Computed values

Within HSE, Al replacing Ga adjacent to Mn replacing Ga (Al_{Ga}–Mn_{Ga}) in wurtzite GaN (charge -1, spin 5/2, about C1 symmetry, nucleus: Ga with 4 N at 1.91 to 1.96 Å, 3.19 Å from the atom with the most spin) (remark: the isotropic part lacks core polarization) is found to have a principal ⁶⁹Ga hyperfine value (smallest in size) of 7.66 MHz, a principal ⁶⁹Ga hyperfine value (middle in size) of 8.38 MHz and a principal ⁶⁹Ga hyperfine value (largest in size) of 9.84 MHz.